Computed values

Within B3LYP-D4/C-PCM with no outer waters, aqueous [Ti(C2O4)2(OH)2]²⁻ (distorted octahedral, singlet, ligand bound by 4 carboxyl O; ligand, in any protonation state: oxalate) is found to have an O-H bond distance (most positive H) of 0.970 Å, an E$_{ZPE}$ of 205.2 kJ mol⁻¹ and a number of atoms directly bonded to the titanium atom of 6. aqueous [SnCl2(OH)2]²⁻ (seesaw, singlet) was studied in B3LYP-D4/C-PCM with no outer waters, where its O-H bond distance (most positive H) equals 0.972 Å, its E$_{ZPE}$ equals 67.2 kJ mol⁻¹ and its number of atoms directly bonded to the tin atom equals 4. Within B3LYP-D4/C-PCM with no outer waters, Ru(C$_{3}$H$_{6}$NO$_{2}$)(H$_{2}$O)$_{4}$²⁺ (aq) (octahedral, doublet, ligand bound by 1 amine N and 1 carboxyl O; ligand, in any protonation state: β-alaninate) is found to have an O-H bond distance (most positive H) of 0.974 Å, an E$_{ZPE}$ of 534.2 kJ mol⁻¹ and a number of atoms directly bonded to the ruthenium atom of 6. Within B3LYP-D4/C-PCM with no outer waters, Sr(H$_{2}$O)$_{9}$²⁺ (aq) (tricapped trigonal prismatic, singlet) is found to have an O-H bond distance (most positive H) of 0.969 Å, an E$_{ZPE}$ of 547.8 kJ mol⁻¹, a harmonic ν$_{s}$(Sr–L) of 219 cm^-1 and a number of atoms directly bonded to the strontium atom of 9. the [Ga(C$_{2}$H$_{7}$NO)(H$_{2}$O)$_{4}$]3+ cation in aqueous media (octahedral, singlet, ligand bound by 1 alcohol OH and 1 amine N, protonated at coordinated alcohol O; ligand, in any protonation state: ethanolamine) was studied in B3LYP-D4/C-PCM with no outer waters, where its O-H bond distance (most positive H) equals 0.975 Å, its E$_{ZPE}$ equals 536.1 kJ mol⁻¹ and its number of atoms directly bonded to the gallium atom equals 6. Within B3LYP-D4/C-PCM with no outer waters, the aqueous species Cu(C$_{3}$H$_{4}$N$_{2}$)(OH)(H$_{2}$O)$_{3}$⁺ (square pyramidal, doublet, ligand bound by 1 ring N, protonated at ring N; ligand, in any protonation state: imidazole) is found to have an O-H bond distance (most positive H) of 0.972 Å, an E$_{ZPE}$ of 418.5 kJ mol⁻¹ and a number of atoms directly bonded to the copper atom of 5. Within B3LYP-D4/C-PCM with no outer waters, aqueous [TeOF5(OH)]²⁻ (pentagonal bipyramidal, singlet) is found to have an O-H bond distance (most positive H) of 0.976 Å, an E$_{ZPE}$ of 67.3 kJ mol⁻¹ and a number of atoms directly bonded to the tellurium atom of 7. Pb(C$_{3}$H$_{4}$N$_{2}$)(H$_{2}$O)$_{3}$²⁺ (aq) (distorted seesaw, singlet, ligand bound by 1 ring N, protonated at ring N; ligand, in any protonation state: imidazole) was studied in B3LYP-D4/C-PCM with no outer waters, where its O-H bond distance (most positive H) equals 0.972 Å, its E$_{ZPE}$ equals 377.6 kJ mol⁻¹ and its number of atoms directly bonded to the lead atom equals 4. [Ni(SO$_{4}$)(H$_{2}$O)$_{5}$](aq) (octahedral, triplet, ligand bound by 1 sulfuryl O; ligand, in any protonation state: sulfate) was studied in B3LYP-D4/C-PCM with no outer waters, where its O-H bond distance (most positive H) equals 0.971 Å, its E$_{ZPE}$ equals 373.0 kJ mol⁻¹ and its number of atoms directly bonded to the nickel atom equals 6. Within B3LYP-D4/C-PCM with no outer waters, aqueous [Ag(NO3)(H2O)3] (distorted tetrahedral, singlet, ligand bound by 1 O; ligand, in any protonation state: nitrate) is found to have an O-H bond distance (most positive H) of 0.971 Å, an E$_{ZPE}$ of 226.2 kJ mol⁻¹ and a number of atoms directly bonded to the silver atom of 4. the aqueous [Sb(HO$_{2}$)(OH)$_{5}$]⁻ ion (octahedral, singlet, ligand bound by 1 O, protonated at O; ligand, in any protonation state: peroxide) was studied in B3LYP-D4/C-PCM with no outer waters, where its O-H bond distance (most positive H) equals 0.979 Å, its E$_{ZPE}$ equals 216.9 kJ mol⁻¹ and its number of atoms directly bonded to the antimony atom equals 6. Within B3LYP-D4/C-PCM with no outer waters, aqueous [Ce(C6H4O2)(OH)(H2O)4] (distorted pentagonal bipyramidal, doublet, ligand bound by 2 phenolic O; ligand, in any protonation state: catecholate) is found to have an O-H bond distance (most positive H) of 0.970 Å, an E$_{ZPE}$ of 498.5 kJ mol⁻¹ and a number of atoms directly bonded to the cerium atom of 7.